Simulation summary

Within r2SCAN meta-GGA, CuSbS (space group Pmn2₁, #31) is found to have an absorption of a small sphere in water (400 to 700 nm) of 18 μm²/μm³ and an absorption of a small sphere in water (700 to 1350 nm) of 5.5 μm²/μm³.